Simulation summary

ScAgOSe in P4/nmm | DFT (r2SCAN) | hole mass (harmonic mean over directions) 0.588 m_e | elastic constant C11 56.24 GPa | elastic constant C12 200.3 GPa | elastic constant C13 50.99 GPa | elastic constant C33 140.7 GPa
C6H4F4Br2N2 in P-1 | HSE06+D3 (remark: doubtful) | hole mass (harmonic mean over directions) 2.109 m_e
LaClAt2 in R3m, +1% biaxial strain in the (0001) plane | rev-vdW-DF2 | hole mass (harmonic mean over directions) 0.479 m_e | energy relative to the unstrained cell 1.691 meV/atom | mean in-plane stress, positive in tension 0.731 GPa
CHCl3 in P63, at 8 GPa | rVV10 (remark: doubtful) | hole mass (harmonic mean over directions) 2.358 m_e
C4H6N6O3 in C2/c | HSE06+D3(BJ) (remark: doubtful) | hole mass (harmonic mean over directions) 4.799 m_e
C4H4N8 in P21/c, P = 1.5 GPa | HSE06+D3 (remark: doubtful) | hole mass (harmonic mean over directions) 3.279 m_e
ordered Rb0.4Na0.6Br in C2/m, -0.5% strain applied along the [001] axis | DFT (r2SCAN) | hole mass (harmonic mean over directions) 1.392 m_e | energy relative to the unstrained cell 0.070 meV/atom | uniaxial stress, positive in tension -0.113 GPa
Pb3CdTe4 in R-3m, (0001) plane strained biaxially by -1.2% | DFT (r2SCAN) | hole mass (harmonic mean over directions) 0.258 m_e | energy relative to the unstrained cell 2.012 meV/atom | mean in-plane stress, positive in tension -0.814 GPa
BaSr2Ti3O9 in P-3m1, +2.4% strain applied along the [11-20] axis | mBJ (remark: doubtful: the result may have an error that comes from the set-up or the analysis) | hole mass (harmonic mean over directions) 1.422 m_e
Ba2AgSbO6 in I4/m, -2.4% strain applied along the [001] axis | DFT-PBEsol (remark: doubtful: two programs disagree under PBEsol) | hole mass (harmonic mean over directions) 1.316 m_e
Cs3RbNa2BiAs in P3m1 | DFT (r2SCAN) (remark: doubtful) | hole mass (harmonic mean over directions) 0.750 m_e
GaAl3BP5 in R3m, (10-10) plane strained biaxially by +1% | DFT (r2SCAN) | hole mass (harmonic mean over directions) 0.321 m_e | energy relative to the unstrained cell 2.328 meV/atom | mean in-plane stress, positive in tension 2.011 GPa